With r²SCAN+rVV10 shifted to the HSE06 gap, we obtain for CsRbFe<sub>2</sub>Se<sub>4</sub> in C2 a calculated onset above band gap of 0.29 eV, an onset of direct absorption at 10 per μm of 2.73 eV, a direct absorption at 589 nm of 0.00 per μm and an efficiency of an ideal solar cell 0.5 μm thick by direct absorption of 12.7 %.

Calculations on NiFe<sub>2</sub>V<sub>3</sub>(PO<sub>4</sub>)<sub>6</sub> in P1 with HSE06 yield a sizes of the largest moments within atomic spheres (Fe) of 3.56 μB, a sizes of the largest moments within atomic spheres (Ni) of 1.73 μB and a sizes of the largest moments within atomic spheres (V) of 0.81 μB.

With r2SCAN, we obtain for Sr<sub>3</sub>Ni<sub>2</sub>Ga<sub>9</sub> in Immm an interband ε2 (3 eV) of 14 and an interband ε2 (5 eV) of 6.5.

Calculations on La<sub>2</sub>Ag<sub>4</sub>Zn<sub>3</sub>Al in P-4m2 with r2SCAN yield a permittivity at 633 nm (ε1) of -10 and a permittivity at 633 nm (ε2) of 13.

Calculations on YCu<sub>4</sub>Si<sub>3</sub> in P4/mmm with r2SCAN yield an interband ε2 (0.5 eV) of 39, an interband ε2 (0.75 eV) of 29, an interband ε2 (1 eV) of 19, an interband ε2 (1.25 eV) of 11, an interband ε2 (1.5 eV) of 10 and an interband ε2 (2 eV) of 10.

With r2SCAN, we obtain for MgZrZnGa in Pmmm a field gradient Vzz (Ga) of 9.25 ×10²¹ V/m², a field gradient's asymmetry (Ga) of 0.41, a quadrupole coupling size (Ga) of 38.3 MHz and a highest NQR line (Ga) of 19.7 MHz.

With r²SCAN shifted to the HSE06 gap, we obtain for Mn<sub>2</sub>IrS<sub>4</sub> in P4<sub>1</sub>22 a calculated onset above band gap of 0.13 eV, an onset of direct absorption at 10 per μm of 1.01 eV, a direct absorption at 589 nm of 24 per μm and an efficiency of an ideal solar cell 0.5 μm thick by direct absorption of 23.7 %.

Calculations on UOS in P2<sub>1</sub>3 with r2SCAN yield an effective density of valence states at 300 K of 4.5e+20 per cm³, a distance to the next valence band of its spin of 0.02 eV and a distance to the valence top of the other spin of 1.65 eV.